Computed values

TiAlN2 in I41/amd, Ar trapped at a vacancy of Al
functional: RPBE on rescaled r2SCAN geometries
remark: not checked against measurements; the small cell strains the interstitial, raising its energy; the lone vacancy reconstructs, with one Ti atom moved from its own site to a site of Al
log₁₀ c_v for 50% Ar trapping at 100 °C (c_v in vacancies per host atom): -65.2
log₁₀ c_v for 50% Ar trapping at 400 °C (c_v in vacancies per host atom): -36.1
log₁₀ c_v for 50% Ar trapping at 800 °C (c_v in vacancies per host atom): -22.6